Computed values

According to r2SCAN+rVV10, tetragonal CsRbH2Cl4 [I422] has a formation energy relative to the convex hull of 11 meV atom⁻¹, an E_coh of 2.95 eV/atom and a crystal density of 2.75 g cm⁻³.

According to DFT-r2SCAN, tetragonal Sc4PtCu3 [P4/mmm] has a total DOS at the Fermi energy calculated with SOC of 0.64 per eV per atom and a cohesive energy E_c including the spin-orbit interaction of 4.66 eV/atom.

At the DFT-HSE06 level, monoclinic Cs2TlBr3 [C2/m] shows a calculated min. direct gap of 4.59 eV, a calculated fundamental gap including spin–orbit effects of 4.32 eV and a calculated minimum direct band gap with spin-orbit coupling of 4.34 eV.

According to DFT-r2SCAN, triclinic Eu2Cu(SO4)2(TeO3)2 [P-1] has a stiffness coefficient c44 of 30.4 GPa, a stiffness coefficient c55 of 44.2 GPa, a stiffness coefficient c66 of 28.3 GPa, a stiffness coefficient c14 of 10.5 GPa, a stiffness coefficient c15 of 0.4 GPa and a stiffness coefficient c16 of 9.2 GPa.